{"formula": "RbKCu2H4", "sg": "F-43m", "xc": "MACE-MPA-0 (machine-learned potential)", "remark": "doubtful: the cell's symmetry or starting geometry may have kept it from a lower structure", "Voigt–Reuss–Hill shear modulus [GPa]": 20.86, "Young's modulus (Voigt–Reuss–Hill average) [GPa]": 53.18}
{"formula": "LaGe₂NbO₈", "sg": "I4̄", "case": "neutral germanium monovacancy (V_{Ge}) (site 2 of 2), 60-atom cell, from the pure elements", "xc": "PBEsol", "formation enthalpy [eV]": 8.35}